Simulation summary

IrCoHf (space group Imma, orthorhombic) by r2SCAN meta-GGA → mean Bader atomic volume of hafnium 13.3 Å³, mean Bader atomic volume of cobalt 12.1 Å³, mean Bader atomic volume of iridium 20.3 Å³
Cs4Sb2O5 (space group Cm, monoclinic) by r2SCAN+rVV10 → average Cs Bader charge 0.83 e, average Sb Bader charge 1.68 e, average O Bader charge -1.34 e
PuAgAc2O8 (space group P-1, triclinic) by r2SCAN meta-GGA → abs(m_spin) on Pu (SOC) 0.93 Bohr magnetons, net spin moment with SOC 0.94 μB per formula unit
Zn4Cu3Pt2 (space group C2/m, monoclinic) by r2SCAN meta-GGA → shear modulus G 50.9 GPa, E 138 GPa, Poisson's coefficient ν 0.36, mass density 11.8 g/cm³, bulk modulus 163 GPa, universal anisotropy index A^U 1.7